DFT results

[rev-vdW-DF2] reaction C2H6* → 2 CH3* on Si-terminated C49-TiSi2(021) (axes a < c < b): r‡(C–C), breaking bond = 2.19 Å, absolute value of the transition-state imaginary frequency, frozen slab = 772 1/cm, q_Bader(ads) at the TS = -0.23 e, zero-point energy correction to the forward activation energy = -0.14 eV
[B2GP-PLYP-D3(BJ)//ωB97X-D3(BJ)] dissociative electron attachment to gas-phase RhBr2 yielding Br⁻ and RhBr (remark: not checked against measurements): 0 K thermochemical threshold energy = -0.81 eV